First-principles data

With r2SCAN + SOC, we obtain for n-type carriers in Ca2Nb2O7 (calcium pyroniobate) (space group C2/m) an absolute Seebeck coefficient S(T = 600 K) at doping level N = 1e+18 cm⁻³ of -782 μV K⁻¹, an absolute Seebeck coefficient S(T = 600 K) at doping level N = 1e+19 cm⁻³ of -583 μV K⁻¹, an absolute Seebeck coefficient S(T = 600 K) at doping level N = 1e+20 cm⁻³ of -385 μV K⁻¹ and an absolute Seebeck coefficient S(T = 600 K) at doping level N = 1e+21 cm⁻³ of -183 μV K⁻¹.

With r2SCAN + SOC, we obtain for positive charge carriers (holes) in calcite-type scandium orthoborate an absolute Seebeck coefficient S(T = 600 K) at doping level N = 1e+18 cm⁻³ of 853 μV K⁻¹, an absolute Seebeck coefficient S(T = 600 K) at doping level N = 1e+19 cm⁻³ of 655 μV K⁻¹, an absolute Seebeck coefficient S(T = 600 K) at doping level N = 1e+20 cm⁻³ of 457 μV K⁻¹ and an absolute Seebeck coefficient S(T = 600 K) at doping level N = 1e+21 cm⁻³ of 261 μV K⁻¹.

Calculations on positive charge carriers (holes) in elpasolite dipotassium sodium aluminum hexafluoride with HSE06 + SOC (remark: The holes are so heavy that they may hop rather than move in bands, which the calculation assumes) yield an absolute Seebeck coefficient S(T = 600 K) at doping level N = 1e+18 cm⁻³ of 875 μV K⁻¹, an absolute Seebeck coefficient S(T = 600 K) at doping level N = 1e+19 cm⁻³ of 676 μV K⁻¹, an absolute Seebeck coefficient S(T = 600 K) at doping level N = 1e+20 cm⁻³ of 478 μV K⁻¹ and an absolute Seebeck coefficient S(T = 600 K) at doping level N = 1e+21 cm⁻³ of 279 μV K⁻¹.

With HSE06 + SOC, we obtain for n-type carriers in ordered Mg0.6Hg0.4Se (space group I-4m2) an absolute Seebeck coefficient S(T = 600 K) at doping level N = 1e+18 cm⁻³ of -352 μV K⁻¹, an absolute Seebeck coefficient S(T = 600 K) at doping level N = 1e+19 cm⁻³ of -170 μV K⁻¹ and an absolute Seebeck coefficient S(T = 600 K) at doping level N = 1e+20 cm⁻³ of -52 μV K⁻¹.